Simulation summary

compound, system, method, remark, minimum energy thermochemically required for the reaction at 0 K [eV]
ion-pair dissociation of gaseous BaO into Ba⁺ and O⁻ by electron impact, -, B2GP-PLYP-D3(BJ)//ωB97X-D3(BJ), not checked against measurements, 9.31
the gas-phase dissociative ionization e⁻ + InH3(OMe2) → InH3 + Me2O⁺ + 2 e⁻, -, B2GP-PLYP-D3(BJ)//ωB97X-D3(BJ), not checked against measurements, 10.43
Br⁺ fragment ion production via e⁻ + SnBr₂I → SnBrI + Br⁺ + 2e⁻ in the gas phase, -, CCSD(T)//ωB97X-D3(BJ), not checked against measurements, 13.13
Lu(OH)₂⁻ + OH channel of dissociative attachment to Lu(OH)₃ in the gas phase, -, ωB97M-V//ωB97X-D3(BJ), not checked against measurements, 4.24
the gas-phase dissociative ionization e⁻ + SiCl2(NHMe2) → SiCl(NHMe2) + Cl⁺ + 2 e⁻, -, PBE0-D3(BJ)//ωB97X-D3(BJ), not checked against measurements, 17.36
gas-phase dissociative attachment (e + InCl₂(NSi₂H₆) → NSi₂H₆⁻ + InCl₂), -, CCSD(T)//ωB97X-D3(BJ), not checked against measurements, 0.33
gas-phase dissociative ionization e⁻ + Ta(NMe2)3 → Ta(NMe2)2⁺ + NMe2 + 2 e⁻, -, PBE0-D3(BJ)//ωB97X-D3(BJ), not checked against measurements; a ground state's spin is unsure, 9.24
O⁻ + As(O)H⁺ (rearranged) ion-pair channel of gas-phase AsO₂H under electron impact, -, ωB97M-V//ωB97X-D3(BJ), "not checked against measurements; unsure, as CCSD(T) disagrees", 10.02
gas-phase dissociative ionization e⁻ + SiH3(StBu) → SiH2(StBu)⁺ + H + 2 e⁻, -, PBE0-D3(BJ)//ωB97X-D3(BJ), not checked against measurements, 10.30
the gas-phase dissociative ionization e⁻ + Cu(acac)(CO) → Cu(CO)⁺ + acac + 2 e⁻, acac: acetylacetonato, B2GP-PLYP-D3(BJ)//ωB97X-D3(BJ), not checked against measurements, 11.37
gas-phase dissociative electron attachment e⁻ + Cu(dmap) → Cu⁻ + dmap, dmap: 1-dimethylamino-2-propoxo, B2GP-PLYP-D3(BJ)//ωB97X-D3(BJ), not checked against measurements, 2.20
gas-phase dissociative electron attachment e⁻ + SiF4(PMe3) → SiF4⁻ + PMe3, -, r²SCAN-D4//ωB97X-D3(BJ), not checked against measurements, 0.50
gas-phase dissociative ionization e⁻ + BCl(NMe2) → B(NMe2)⁺ + Cl + 2 e⁻, -, PBE0-D3(BJ)//ωB97X-D3(BJ), not checked against measurements, 12.19
the gas-phase dissociative ionization e⁻ + ZrCl2(NEtMe) → ZrCl2 + NEtMe⁺ (rearranged) + 2 e⁻, -, B2GP-PLYP-D3(BJ)//ωB97X-D3(BJ), not checked against measurements, 9.39
gas-phase dissociative electron attachment e⁻ + ZnCl2(NCMe) → ZnCl2⁻ + MeCN, NCMe: acetonitrile, r²SCAN-D4//ωB97X-D3(BJ), not checked against measurements, -0.55
gas-phase dissociative electron attachment e⁻ + SnEt3 → SnEt2⁻ + C2H5, -, ωB97M-V//ωB97X-D3(BJ), not checked against measurements, 0.73
reaction MoSCl(g) + e⁻ → MoS⁺(g) + Cl⁻(g) + e⁻, -, CCSD(T)//ωB97X-D3(BJ), not checked against measurements; some of this molecule's thresholds have a large triples correction; spin-contaminated, 8.23
gas-phase dissociative ionization e⁻ + NiCl2(NCMe) → NiCl2 + MeCN⁺ + 2 e⁻, NCMe: acetonitrile, PBE0-D3(BJ)//ωB97X-D3(BJ), not checked against measurements, 12.72
gas-phase dissociative ionization e⁻ + B(OMe) → B + OCH3⁺ (rearranged) + 2 e⁻, -, CCSD(T)//ωB97X-D3(BJ), not checked against measurements, 13.35
I⁺ fragment ion production via e⁻ + PI₂ → PI + I⁺ + 2e⁻ in the gas phase, -, r²SCAN-D4//ωB97X-D3(BJ), not checked against measurements, 12.46
gas-phase dissociative electron attachment e⁻ + Si(NHMe) → Si⁻ + NHMe, -, B2GP-PLYP-D3(BJ)//ωB97X-D3(BJ), not checked against measurements, 2.90
gas-phase dissociative electron attachment e⁻ + MoO2Cl2(py) → MoO2Cl(py)⁻ + Cl, py: pyridine, r²SCAN-D4//ωB97X-D3(BJ), not checked against measurements, 1.59
the gas-phase dissociative ionization e⁻ + GeCl3(OH) → GeCl3 + OH⁺ + 2 e⁻, -, ωB97M-V//ωB97X-D3(BJ), not checked against measurements, 17.09
gas-phase dissociative electron attachment e⁻ + InCl(OiPr) → In(OiPr) + Cl⁻, -, ωB97M-V//ωB97X-D3(BJ), not checked against measurements, -1.53